First-principles data

| formula | space group | case | method | remark | result |
|---|---|---|---|---|---|
| GeNi3Pt5Si3 | Pm | - | PET-OMat-S (machine-learned potential) | - | shear modulus (Hill average) 31.91 GPa; Young's modulus (Hill average) 90.04 GPa; highest zone-centre vibration of the computed cell 446.4 cm⁻¹; Poisson's ratio (Hill average) 0.411; longitudinal speed of sound in a polycrystal 4.075 km/s; transverse speed of sound in a polycrystal 1.584 km/s |
| C3Nb3Ta | R3m | Ti substitutional on Nb (Ti_Nb) (site 2 of 3), under +1.5% of biaxial strain in the (0001) plane (on the ordered crystal's own axes), 1 in 12 | DFT-PBE | - | density of states within about 0.4 eV of the Fermi level 0.450 states/eV per atom |
| Si2GeSn | R3m | (11-20) surface, 8.2 Å film, hydrogen-capped | DFT-r2SCAN | - | ionization potential 4.76 eV |
| D03 Fe3Ga | - | (110) slab, 4.0 Å film | DFT-PBEsol | - | magnetic moment 1.84 μB/atom |
| AlGa3N6Sc2 | C2/m | - | SevenNet-l3i5 (machine-learned potential) | - | shear modulus (Hill average) 91.07 GPa; Young's modulus (Hill average) 236.8 GPa; highest zone-centre vibration of the computed cell 665.8 cm⁻¹; Poisson's ratio (Hill average) 0.300; longitudinal speed of sound in a polycrystal 7.572 km/s; transverse speed of sound in a polycrystal 4.047 km/s |
| CsCl-type LiAg | Pm-3m | (110) surface, 11.2 Å film | DFT-r2SCAN | doubtful: it includes the strain energy of another functional's geometry | surface energy 0.69 J/m2 |
| Al2Mg | Cmcm | - | DFT-r2SCAN | - | density of states within about 0.4 eV of the Fermi level 0.402 states/eV per atom |
| antifluorite diiridium phosphide | - | (111) slab, 9.7 Å film | rev-vdW-DF2 | doubtful: it includes the strain energy of another functional's geometry | surface energy 2.18 J/m2 |
| CaSn | Cmcm | - | DFT-PBE | doubtful | mean Fermi velocity 3.912 10⁵ m/s |
| As2PTa3 | Imm2 | (010) slab, 10.2 Å film | DFT-PBEsol | - | density of states within about 0.2 eV of the Fermi level 0.462 states/eV per atom |
| In3GaTeSe3 | P3m1 | neutral Ga interstitial, 32-atom cell, from the pure elements | PBEsol+D3(BJ) | doubtful: it includes the strain energy of another functional's geometry | formation energy 0.88 eV |
| CaClF | P3m1 | - | HSE06@PBE | - | calculated band gap 6.43 eV |